[r2SCAN with semicore states] amorphous Ga-Zn oxide (Ga:Zn = 1:1), O atom (bonded to 2 Ga and 2 Zn at 1.86 to 2.22 Å), defect-free, quenched sample 7 (remark: such values missed their lab check; a learned potential made the glass): C_Q(¹⁷O) = -2.98 MHz
[HSE06 on r2SCAN geometries] In-Ga-O in the amorphous phase (In:Ga at. ratio 1:2), O atom (bonded to 3 Ga; 3.17 Å from the defect) at an O vacancy (charge 0; the missing O was bonded to 3 Ga; nearest metals Ga at 1.5 Å, Ga at 1.6 Å, Ga at 2.6 Å, In at 3.1 Å and Ga at 3.4 Å) (remark: such values missed their lab check; a learned potential made the glass): C_Q(¹⁷O) = 3.87 MHz
[HSE06 on r2SCAN geometries] amorphous In-Zn oxide (In:Zn = 2:1), O atom (bonded to 3 In and 1 Zn; 2.54 Å from the defect) at interstitial H (charge -1; as H on metal; nearest metals Zn at 2.0 Å, In at 2.0 Å, Zn at 2.0 Å, Zn at 2.3 Å and Zn at 3.1 Å) (remark: such values missed their lab check; a learned potential made the glass; it may ionize in a larger cell; usually not the lowest form at this charge): C_Q(¹⁷O) = -2.96 MHz
[r2SCAN with semicore states] amorphous In-Ga oxide (In:Ga = 3:1), O atom (bonded to 3 In and 1 Ga at 1.91 to 2.49 Å), defect-free, quenched sample 6 (remark: such values missed their lab check; a learned potential made the glass): C_Q(¹⁷O) = -1.08 MHz
[LAK on r2SCAN geometries] Ga-Zn-O in the amorphous phase (Ga:Zn at. ratio 1:2), O atom (bonded to 1 Ga and 2 Zn; 3.19 Å from the defect) at an O vacancy holding one H (charge +1; as H on metal; the missing O was bonded to 1 Ga and 2 Zn; nearest metals Ga at 1.7 Å, Zn at 2.0 Å, Zn at 2.1 Å, Ga at 3.0 Å and Zn at 3.4 Å) (remark: such values missed their lab check; a learned potential made the glass): C_Q(¹⁷O) = -3.27 MHz
[HSE06 on r2SCAN geometries] amorphous In-Ga-Zn oxide (In:Ga:Zn = 1:4:1), O atom (bonded to 1 In, 2 Ga and 1 Zn; 3.61 Å from the defect) at an O vacancy (charge 0; the missing O was bonded to 2 Ga and 1 Zn; nearest metals Ga at 1.5 Å, Ga at 1.6 Å, Zn at 2.7 Å, Ga at 3.0 Å and Ga at 3.5 Å) (remark: such values missed their lab check; a learned potential made the glass): C_Q(¹⁷O) = 4.85 MHz
[HSE06 on r2SCAN geometries] In-Zn-O in the amorphous phase (In:Zn at. ratio 1:3), O atom (bonded to 2 In and 2 Zn; 3.44 Å from the defect) at interstitial H (charge +1; as a hydroxyl; nearest metals Zn at 2.3 Å, Zn at 2.5 Å, In at 2.8 Å, In at 2.8 Å and In at 3.0 Å) (remark: such values missed their lab check; a learned potential made the glass; includes a lasting rearrangement of the glass; the sign means little, as η is near 1): C_Q(¹⁷O) = -1.39 MHz
[r2SCAN meta-GGA] In-Zn-O in the amorphous phase (In:Zn at. ratio 1:2), O atom (bonded to 1 In and 3 Zn; 3.66 Å from the defect) at interstitial H (charge +1; as a hydroxyl; nearest metals Zn at 2.4 Å, Zn at 2.4 Å, Zn at 2.5 Å, Zn at 2.6 Å and In at 2.6 Å) (remark: such values missed their lab check; a learned potential made the glass; the sign means little, as η is near 1): C_Q(¹⁷O) = -1.14 MHz, EFG tensor asymmetry = 0.90